Calculations on a (010)-oriented monoclinic Si3Ge surface (Cc, #9) (13.5 Å film, hydrogen-capped) with DFT-PBE yield a work function of 4.17 eV. With DFT-PBEsol, we obtain for a (111)-oriented cubic intermetallic CaCd3 surface (Pm-3m, #221) (7.9 Å film) a work function of 3.40 eV. Calculations on a (010)-oriented orthorhombic intermetallic TiMo surface (Cmmm, #65) (4.6 Å film) with DFT-PBEsol yield a work function of 4.71 eV. With DFT-PBEsol, we obtain for a (110)-oriented CsCl-type LiAg surface (Pm-3m, #221) (4.4 Å film) a work function of 3.46 eV. With DFT-PBEsol, we obtain for the (001) surface of EuTe (Fm-3m) (12.7 Å film) a work function of 3.11 eV. In the lab, EuTe (Fm-3m) shows a work function of 3.6 eV. Calculations on a (001)-oriented monoclinic intermetallic AlCu surface (C2/m, #12) (4.3 Å film) with DFT (r2SCAN) yield a work function of 4.58 eV. Calculations on the (100) surface of PdNiGe2 (Pmn21) (7.1 Å film) with DFT-PBEsol yield a work function of 4.58 eV. Calculations on the (001) surface of Zn (Fm-3m) (5.8 Å film) with DFT-PBEsol (remark: doubtful: the k-mesh, or the interpolation on it, may be too coarse) yield a work function of 4.47 eV. When Zn (hcp, P63/mmc) is measured, the work function is 4.24 eV (polycrystal).